formula	symmetry	system	theory	remark	result
Ti4Ni2O	Fd-3m	dilute Bi solute	DFT-r2SCAN	it replaces Ni; with a chemical potential of -0.94 eV for the replaced atom	solution energy E_sol (elemental solute reference) 0.88 eV
HfTe5	Cmcm	dilute P impurity	r2SCAN+rVV10	it replaces Te; with a chemical potential of -0.03 eV for the replaced atom	solution energy E_sol (elemental solute reference) 0.58 eV
D8m Mo5Si3	-	dilute W impurity	DFT-r2SCAN	it replaces Mo; with a chemical potential of -0.31 eV for the replaced atom	solution energy E_sol (elemental solute reference) 0.03 eV
V3Zr3C	Fd-3m	dilute Nb impurity	DFT-r2SCAN	it replaces V; with a chemical potential of 0.0 eV for the replaced atom	solution energy E_sol (elemental solute reference) -0.03 eV
δ1-MoN	-	dilute Te impurity	DFT-r2SCAN	it replaces Mo; with a chemical potential of 0.0 eV for the replaced atom	solution energy E_sol (elemental solute reference) 5.63 eV
hcp Ru	P63/mmc	dilute Ag solute	DFT-r2SCAN	it replaces Ru	solution energy E_sol (elemental solute reference) 2.01 eV; dissolution enthalpy under solute-saturated conditions 2.01 eV; volume change 3.0 Å³ per solute atom; vacancy–solute binding energy at the most strongly binding neighbor site 0.38 eV
face-centered tetragonal In	-	dilute W impurity	DFT-r2SCAN	it replaces In	solution energy E_sol (elemental solute reference) 3.03 eV; dissolution enthalpy under solute-saturated conditions 3.03 eV; volume change -26.2 Å³ per solute atom
delta-WN	-	dilute Cr impurity	DFT-r2SCAN	it replaces W; with a chemical potential of 0.0 eV for the replaced atom	solution energy E_sol (elemental solute reference) -1.79 eV